DFT results

alpha-sodium monouranate(100) slab, outermost layer O, subsurface O and Na, from the bulk band edges by r2SCAN meta-GGA → ionization potential 6.2 eV
Ag2GaBSe4(102) slab (I-4, #82), outermost layer 2 Se, subsurface Ag2GaBSe, from the bulk band edges by HSE06 hybrid DFT → ionization potential 6.0 eV
BiAlS3(001) slab (P21/c, #14), outermost layer S, subsurface Al, from the bulk band edges by HSE06 hybrid DFT → ionization potential 6.4 eV
AgC2S2O6F6 (silver(II) triflate) (P-1, #2), (001) surface plane, outermost layer 2 F, subsurface F, from the bulk band edges by r²SCAN+rVV10 → ionization potential 7.4 eV
MgInGaTe4(110) slab (I-4, #82), outermost layer half a layer of MgGa, subsurface Te, from the bulk band edges by HSE06 hybrid DFT → ionization potential 5.8 eV
SrAl2Te2Se2(010) slab (Cccm, #66), outermost layer half a layer of Sr, subsurface Te, from the bulk band edges by HSE06 hybrid DFT → ionization potential 4.7 eV
Gd2IrO6(001) slab (P212121, #19), outermost layer O, subsurface O, O and Ir, from the bulk band edges by r2SCAN meta-GGA → ionization potential 6.7 eV
Cs2CoO3(021) slab (Cmce, #64), outermost layer Cs, subsurface O (out of CoO), Cs, O, Co (out of CoO), O and 2 O, from the bulk band edges by r²SCAN+U → ionization potential 3.5 eV
Mg2Co3O8 (P-1), (001) surface, ending in Mg over 4 O, from the bulk band edges by r²SCAN+U → ionization potential 6.9 eV
Sr2Si5N8 (Pmn21), (001) surface, ending in Si over Sr, from the bulk band edges by r2SCAN meta-GGA → ionization potential 3.8 eV
Ag2Mo2O7 (silver dimolybdate) (P-1, #2), (010) surface plane, outermost layer 2 O, subsurface O, from the bulk band edges by r2SCAN meta-GGA → ionization potential 6.1 eV
RuSeS(100) slab (P213, #198), outermost layer SeS, subsurface Ru, from the bulk band edges by HSE06 hybrid DFT → ionization potential 5.9 eV
MgZnMnF6(10-12) slab (P-31c, #163), outermost layer 2 F, subsurface 2 F and MgZn, from the bulk band edges by HSE06 hybrid DFT → ionization potential 8.1 eV
Ca6MoO8(001) slab (I4/mmm, #139), outermost layer Ca2MoO4, subsurface O, from the bulk band edges by HSE06 hybrid DFT → ionization potential 3.1 eV
Ca2PO3N (Pnma), (001) surface, ending in Ca over 2 O, from the bulk band edges by r2SCAN meta-GGA → ionization potential 3.8 eV
Cs3SbS4·H2O(010) slab (P21/c, #14), outermost layer half a layer of S, subsurface Cs, Cs, H, Cs, HO, 3 S, Sb, Sb, 3 S, HO, Cs, H, Cs, Cs and 2 S, from the bulk band edges by HSE06 hybrid DFT → ionization potential 5.7 eV
SnO(SO4) (C2/c), (010) surface, ending in 2 O over S, 2 O, O and 2 Sn, from the bulk band edges by HSE06 hybrid DFT → ionization potential 12.2 eV
Ni3(BO3)2 (nickel orthoborate) (Pnnm, #58), (001) surface plane, outermost layer Ni, subsurface 2 O, from the bulk band edges by r²SCAN+U → ionization potential 6.1 eV
LaZnPO(101) slab (P4/nmm, #129), outermost layer P, subsurface ZnO, from the bulk band edges by r2SCAN meta-GGA → ionization potential 4.7 eV
Zn3BeTe4(110) slab (P-43m, #215), outermost layer Te, subsurface 2 Zn, from the bulk band edges by r²SCAN+rVV10 → ionization potential 5.4 eV
C16H20CoN14S2(010) slab (P-1, #2), outermost layer H (out of 3 H), subsurface 2 H (out of H2N2), C (out of CH), C, H (out of CH), 2 N (out of H2N2), 2 H (out of 3 H) and CHN, from the bulk band edges by HSE06 hybrid DFT → ionization potential 5.1 eV
BaTe2F10(100) slab (C2/c, #15), outermost layer F, subsurface F and Te, from the bulk band edges by r²SCAN+rVV10 → ionization potential 7.7 eV
CuCdAlTe3 (Cm), (010) surface, ending in CuCdAlTe3 over CuCdAlTe3, from the bulk band edges by r²SCAN+rVV10 → ionization potential 4.8 eV
NaFeZr2F11(11-1) slab (C2/m, #12), outermost layer FeF2, subsurface F, from the bulk band edges by HSE06 hybrid DFT → ionization potential 6.2 eV
Lu2Ti2O7 (lutetium titanate) (C2/m, #12), (110) surface plane, outermost layer O, subsurface O and Lu, from the bulk band edges by r2SCAN meta-GGA → ionization potential 7.4 eV
Mg2Si2As3P(100) slab (C2, #5), outermost layer half a layer of As, subsurface MgSi, from the bulk band edges by r2SCAN meta-GGA → ionization potential 5.6 eV
C4H8CuN4O8 (C2/c), (100) surface, ending in H over CN, from the bulk band edges by HSE06 hybrid DFT → ionization potential 7.2 eV
CsLa2CuSe4(100) slab (Cmcm, #63), outermost layer CsLa2CuSe4, subsurface CsLa2CuSe4, from the bulk band edges by HSE06 hybrid DFT → ionization potential 4.7 eV
Ag3CuO2 (R-3m), (11-20) surface, ending in half a plane of Ag over AgCuO2, from the bulk band edges by r2SCAN meta-GGA → ionization potential 4.3 eV
MgZnPtO4(001) slab (Imma, #74), outermost layer Pt2O4, subsurface Zn, from the bulk band edges by HSE06 hybrid DFT → ionization potential 6.8 eV
NaNpO2(CO3) (Pmn21), (110) surface, ending in O over half a plane of Np2O4, C, O and O, from the bulk band edges by r2SCAN meta-GGA → ionization potential 5.2 eV
Sr2CaTeO6 (P21/c), (001) surface, ending in 2 O over CaTe, from the bulk band edges by HSE06 hybrid DFT → ionization potential 6.7 eV